Calculated properties

compound; case; theory; remark; initial-state contribution to the O 1s binding energy shift from the average over O atoms in the defect-free film [eV]; defect-induced initial-state shift in the O 1s binding energy of the same atom [eV]
amorphous InZnO_x (In/Zn = 1/1); "O atom (bonded to 3 In and 1 Zn; 3.25 Å from the defect) at interstitial H (charge -1; as a hydroxyl; nearest metals In at 2.6 Å, Zn at 2.6 Å, In at 2.6 Å, In at 2.9 Å and Zn at 2.9 Å)"; r2SCAN; "not checked against measurements; a learned potential made the glass; metals trap two of the electrons, and in HSE06 such forms are almost never as stable as charge +1; includes a lasting rearrangement of the glass; without the cell's charged background, about 0.2 eV higher per unit of positive charge; with the core hole its sign may differ"; -0.22; 0.05
amorphous In-Ga-Zn oxide (In:Ga:Zn = 1:3:6); "O atom (bonded to 1 Ga and 2 Zn; to 1 Ga and 3 Zn without the defect; 2.61 Å from the defect) at an O vacancy holding one H (charge +1; as H on metal; the missing O was bonded to 1 Ga and 3 Zn; nearest metals Zn at 1.8 Å, Zn at 1.8 Å, Zn at 2.7 Å, Zn at 2.9 Å and Ga at 2.9 Å)"; r2SCAN; "not checked against measurements; a learned potential made the glass; includes a lasting rearrangement of the glass; without the cell's charged background, about 0.2 eV higher per unit of positive charge; with the core hole its sign may differ"; -0.06; -0.13
amorphous GaZnO_x (Ga/Zn = 5/1); "O atom (bonded to 3 Ga; 3.75 Å from the defect) at an O vacancy holding two H (charge 0; as two H on metals; the missing O was bonded to 3 Ga; nearest metals Ga at 1.7 Å, Ga at 1.9 Å, Ga at 2.0 Å, Ga at 3.2 Å and Zn at 3.2 Å)"; r2SCAN; "not checked against measurements; a learned potential made the glass; includes a lasting rearrangement of the glass; with the core hole its sign may differ"; 0.49; 0.64
amorphous In-Ga-Zn oxide (In:Ga:Zn = 3:2:1); "O atom (neighbours In at 2.06 Å (which has 6 O), In at 2.13 Å (5 O), Zn at 2.14 Å (5 O), In at 2.37 Å (4 O); 3.51 Å from the defect) at an O vacancy holding one H (charge -1; as H on metal; the missing O was bonded to 2 In, 1 Ga and 1 Zn; nearest metals Ga at 1.6 Å, In at 2.1 Å, In at 2.2 Å, Zn at 2.9 Å and Zn at 3.0 Å)"; r2SCAN; "not checked against measurements; a learned potential made the glass; it may ionize in a larger cell; metals trap two of the electrons, and in HSE06 such forms are almost never as stable as charge +1; without the cell's charged background, about 0.2 eV higher per unit of positive charge; with the core hole its sign may differ"; -0.45; -0.52
amorphous InGaO_x (In/Ga = 1/2); "O atom (bonded to 1 In and 2 Ga; 3.53 Å from the defect) at interstitial H (charge -1; as H on metal; nearest metals Ga at 1.8 Å, In at 2.1 Å, In at 2.4 Å, In at 3.3 Å and Ga at 3.5 Å)"; r2SCAN; "not checked against measurements; a learned potential made the glass; usually not the lowest form at this charge; includes a lasting rearrangement of the glass; without the cell's charged background, about 0.2 eV higher per unit of positive charge; with the core hole its sign may differ"; -0.35; -0.12
amorphous In-Zn oxide (In:Zn = 1:2); "O atom (neighbours Zn at 1.93 Å (which has 4 O), Zn at 2.01 Å (5 O), Zn at 2.10 Å (4 O), In at 2.14 Å (5 O); 2.03 Å from the defect) at an O vacancy (charge +2; the missing O was bonded to 2 In and 2 Zn; nearest metals In at 2.4 Å, In at 2.4 Å, Zn at 2.5 Å, Zn at 2.5 Å and Zn at 2.8 Å)"; r2SCAN; "not checked against measurements; a learned potential made the glass; includes a lasting rearrangement of the glass; without the cell's charged background, about 0.2 eV higher per unit of positive charge; with the core hole its sign may differ"; 0.61; 0.69
a-InGaZnO (In:Ga:Zn = 3:1:2); "O atom (bonded to 3 In and 1 Zn; 3.08 Å from the defect) at an O vacancy holding two H (charge 0; as two H on metals; the missing O was bonded to 2 In, 1 Ga and 1 Zn; nearest metals In at 2.0 Å, In at 2.2 Å, Ga at 2.3 Å, Zn at 2.8 Å and Ga at 3.3 Å)"; r2SCAN; "not checked against measurements; a learned potential made the glass; includes a lasting rearrangement of the glass; with the core hole its sign may differ"; -0.12; 0.00
amorphous InGaO_x (In/Ga = 1/5); "O atom (bonded to 1 In and 2 Ga; 2.43 Å from the defect) at an O vacancy with two H 3.9 and 4.1 Å away (charge 0; as two H on metals; the missing O was bonded to 3 Ga; the metals nearest to the vacant site are Ga at 2.1 Å, Ga at 2.1 Å, Ga at 2.8 Å, Ga at 2.9 Å and Ga at 2.9 Å)"; r2SCAN; "not checked against measurements; a learned potential made the glass; includes a lasting rearrangement of the glass; with the core hole its sign may differ"; -0.33; -0.51